Computed values

When Ag₂ZnSnSTe₃ in Cm, No. 8 (-2% (001) biaxial strain) is calculated with HSE06, the calculated band gap is 0.5 eV.

When HfPdCoGa in F-43m is calculated with SCAN, the mean density of states in a window of roughly ±0.2 eV centred on EF is 0.264 states/eV per atom, the mean carrier speed at the Fermi energy is 5.234 10⁵ m/s, the near-EF spin polarization is 44.92 % and the largest atomic spin magnetic moment is 1.677 μ_B.

We ran HSEsol on Ga2Al2PSb3 in C2 (on the lattice of Ga2Al2AsSb3) and found that its calculated band gap is 1.3 eV.

We ran SevenNet-l3i5 (machine-learned potential) on LiSnCl₃ in Pm, No. 6 and found that its volume is 31 A^3/atom.

When PbCdS₂ in P3m1, No. 156 (under an applied pressure of 2 GPa) is calculated with r2SCAN, the (V − V0)/V0 is -4.285 %.

We ran MACE-MPA-0 (machine-learned potential) on Nb₄Mo₂Co₇ in R3m, No. 160 (remark: without LO-TO splitting) and found that its highest Γ-point phonon frequency is 285 cm^-1.

We ran r2SCAN on NbV₄Rh in F4̄3m, No. 216 (-3% [001] uniaxial strain) and found that its crystallographic density Dx is 7.838 g/cm³, its average nearest-neighbor distance ⟨dNN⟩ is 2.573 Å, its shortest Rh–neighbor distance in the first coordination shell is 2.830 Å, its longest Rh bond length in the first coordination shell is 3.019 Å and its strain averaged over the two transverse directions is 1.125 %.

When W₂MoTe₆ in P6̄m2, No. 187 is calculated with r2SCAN+rVV10, the lattice constant a is 3.544 Å, the unit-cell parameter c is 22.07 Å, the crystallographic density Dx is 8.501 g/cm³ and the average nearest-neighbor distance ⟨dNN⟩ is 2.725 Å.

We ran r2SCAN on UCoSn₅ in P4/mmm, No. 123 and found that its total magnetic moment per atom is 0.5 μB per atom.

We ran r2SCAN+rVV10 on NiTa₂Cl₁₂ in P1̄, No. 2 (-3.6% axial strain along [100] at fixed cross-section) (remark: doubtful) and found that its electron band mass is 3.64 m_e.

When TaRh in P21/m is calculated with r2SCAN, the volume is 16 A^3/atom.

We ran MS2 on WSn₃Se₈ in P3m1, No. 156 (remark: doubtful: the average over energy may be far from the value at the Fermi level itself, and can even change the other way) and found that its mean density of states in a window of roughly ±0.4 eV centred on EF is 0.204 states/eV per atom.

We ran r2SCAN on LaCuF₆ in R3̄m, No. 166 and found that its volume is 12 A^3/atom.

When KInBr₃ in R3̄, No. 148 (lattice parameters set to KInCl₃ values) is calculated with PBEsol, the elastic stiffness constant C11 is 40.24 GPa, the elastic stiffness constant C12 is 47.79 GPa, the elastic stiffness constant C13 is 31.27 GPa, the elastic stiffness constant C33 is 22.55 GPa and the elastic stiffness constant C44 is -35.28 GPa.

We ran AM05 on In₃Al₃Sb₂As₄ in P3m1, No. 156 (remark: doubtful: the gap is so narrow that the bands may be crossed or inverted) and found that its calculated smallest valence-to-conduction band gap at the same k-point is 0.142 eV.

We ran MACE-MPA-0 (machine-learned potential) on Cs2PtBi2 in Cmcm (on the lattice of Cs2PtSb2) and found that its G_VRH is 8.23 GPa, its Young's modulus (Voigt–Reuss–Hill average) is 21.90 GPa, its Poisson's ratio (Voigt–Reuss–Hill average) is 0.330, its longitudinal wave speed cL in a polycrystal is 2.136 km/s, its transverse wave speed cT in a polycrystalline solid is 1.076 km/s and its θD^el is 104.2 K.

We ran PBEsol on Cr₂NiIr₅ in I4/mmm, No. 139 and found that its total magnetic moment per atom is 0.3 μB per atom.

We ran PBEsol on RbTl3I4 in Cmmm and found that its compression modulus is 16 GPa.

We ran HSE06 on Co₄Al₃Ga in P4/mmm, No. 123 (under an applied pressure of 10 GPa) and found that its volume is 11 A^3/atom.

We ran PET-OMat-S (machine-learned potential) on BiI in Pm3̄m, No. 221 (remark: doubtful: it includes the strain energy of another functional's geometry) and found that its formation energy from the elements is 0.2 eV per atom. As measured, BiI (C2/m) has a formation enthalpy of -13.33 kcal/mol (298 K).

When BaNiSn₂ in Cmcm, No. 63 is calculated with SevenNet-l3i5 (machine-learned potential) (remark: without LO-TO splitting), the highest Γ-point phonon frequency is 166 cm^-1.

When Li₃SeH in Pm3̄m, No. 221 (ε_biax = +1% in the (111) plane, all other strains zero) is calculated with SG4, the strain energy Es is 0.517 meV atom⁻¹ and the average in-plane stress (σxx + σyy)/2 (tensile > 0) is 1.071 GPa.

We ran r2SCAN on RbZnAs in P63/mmc and found that its volume is 28 A^3/atom.

When La₂ZrO₂ in I4/mmm, No. 139 is calculated with PBEsol, the mean density of states in a window of roughly ±0.2 eV centred on EF is 1.567 states/eV per atom, the G_VRH is 22.50 GPa, the Young's modulus (Voigt–Reuss–Hill average) is 57.50 GPa, the elastic stiffness constant C11 is 82.39 GPa, the elastic stiffness constant C12 is 37.43 GPa and the elastic stiffness constant C13 is 26.19 GPa.